Computed values

PBEsol on HSE06 geometries run on zinc(II) oxide (ZnO), sodium-sulfur pair (Na_Zn–S_O), charge 0, spin 1/2, about C3v symmetry, nucleus: Zn with 4 O at 1.94 to 2.01 Å, 5.04 Å from the atom with the most spin, mean of 3 alike (remark: this charge is never the stable one; not a gapped ground state in this method; the isotropic part lacks core polarization) finished: ⁶⁷Zn Fermi contact parameter a = -3.19 MHz, ⁶⁷Zn dipolar hyperfine coupling T (A∥ = a_iso + 2T) = 0.80 MHz